First-principles data

crystal  space group  functional  bulk modulus [GPa]
CeNiSb  F-43m  r2SCAN meta-GGA  83
Cs2CoF6 (caesium hexafluorocobaltate(IV))  Fm-3m, #225  r2SCAN meta-GGA  19